Simulation summary

Compound; Space group; System; Functional; Remark; Defect formation energy [eV]
Ti2Pt2Pd; P4/mbm; neutral H interstitial, 30-atom cell, from the pure elements; rMS-RPBEl; doubtful: it includes the strain energy of another functional's geometry; 0.26
Pb2CdSn2S5; C2/m; neutral tin on the lead site (Sn_Pb), 30-atom host supercell, chemical potentials taken from the elemental phases; vdW-DF-cx; doubtful: it includes the strain energy of another functional's geometry; 0.77
PbCd3SeTe3; Pmm2; neutral Te-on-Se antisite, 32-atom cell, from the pure elements; r2SCAN+SOC; doubtful: it includes the strain energy of another functional's geometry; 0.40
MgAl2Se4; P-42m; neutral Mg vacancy, 28-atom cell, from the pure elements; SevenNet-0 (machine-learned potential); -; 3.49
Zr5Rh2Pt; Fmmm; neutral platinum on the zirconium site (Pt_Zr) (15-fold site), 32-atom host supercell, chemical potentials taken from the elemental phases; r²SCAN; -; -1.04
NbW3S4Se4; P-6m2; neutral tungsten on the selenium site (W_Se) (site 2 of 2), 36-atom host supercell, chemical potentials taken from the elemental phases; TM; doubtful: it includes the strain energy of another functional's geometry; 4.85
La2Ni2GeAs; P-6m2; neutral germanium self-interstitial (Ge_i), 24-atom host supercell, chemical potentials taken from the elemental phases; optB86b-vdW; doubtful: it includes the strain energy of another functional's geometry; 0.44
Ga7Al3; P-1; neutral Ga vacancy (site 1 of 4), 30-atom cell, Ga-rich; LDA; doubtful: it includes the strain energy of another functional's geometry; 0.15
Lu6RuO12; R-3; neutral interstitial fluorine atom (F_i), 38-atom host supercell, chemical potentials taken from the elemental phases; SevenNet-l3i5 (machine-learned potential); -; -1.40
La2AsSe; Pmmn; neutral Se vacancy, 32-atom cell, from the pure elements; PET-OMat-S (machine-learned potential); -; 4.64
TiMnCoGa; F-43m; neutral cobalt on the titanium site (Co_Ti), 32-atom host supercell, chemical potentials taken from the elemental phases; PBEsol; -; 1.41
layered antiperovskite Li7O2Br3; I4/mmm; neutral oxygen vacancy (V_O), 24-atom host supercell, chemical potentials taken from the elemental phases; r2SCAN+D3(BJ)-ATM; -; 7.12
In4GaB2As7; Imm2; neutral boron vacancy (V_B), 28-atom host supercell, chemical potentials taken from the elemental phases; HSE06; doubtful: it includes the strain energy of another functional's geometry; 0.58
trilithium niobate (Li3NbO4); Pmn21; neutral oxygen self-interstitial (O_i), 32-atom host supercell, chemical potentials taken from the elemental phases; HSE06; -; 1.28
CsNaHgS2; C2/m; neutral sodium vacancy (V_Na), 30-atom host supercell, chemical potentials taken from the elemental phases; HSE06; doubtful: it includes the strain energy of another functional's geometry; 3.58
Cd5Zn3S8; P3m1; neutral Cd vacancy (site 4 of 5), 48-atom cell, from the pure elements; PET-OMAD-S (machine-learned potential); -; 3.51
ScGa5Al2N8; Cm; neutral nitrogen vacancy (V_N) (site 1 of 8), 32-atom host supercell, chemical potentials taken from the elemental phases; LDA; doubtful: it includes the strain energy of another functional's geometry; 5.14
Sc4PtAu3; Pmmm; neutral gold vacancy (V_Au) (8-fold site), 32-atom host supercell, chemical potentials taken from the elemental phases; r2SCAN+rVV10; -; 1.88
NbCo4Ni; F-43m; neutral niobium vacancy (V_Nb), 24-atom host supercell, chemical potentials taken from the elemental phases; AM05; doubtful: it includes the strain energy of another functional's geometry; 4.78
Ba3As2P; P-62m; neutral interstitial hydrogen atom (H_i), 36-atom host supercell, chemical potentials taken from the elemental phases; r²SCAN; -; 0.65
InGaPSb; I212121; neutral indium on the phosphorus site (In_P), 32-atom host supercell, chemical potentials taken from the elemental phases; r²SCAN; -; 1.94
LaBiRu2O6; R3; neutral ruthenium vacancy (V_Ru) (site 2 of 2), 30-atom host supercell, chemical potentials taken from the elemental phases; r²SCAN; doubtful: the cell, or its vacuum, may be too small for this result; -0.06
GaAl3Sb4; Pmm2; neutral gallium on the aluminum site (Ga_Al) (site 1 of 2), 32-atom host supercell, chemical potentials taken from the elemental phases; HSE06; doubtful: it includes the strain energy of another functional's geometry; 0.08
Ga5Al3P8; Cm; neutral P vacancy (site 5 of 8), 32-atom cell, from the pure elements; PET-OMat-S (machine-learned potential); -; 3.07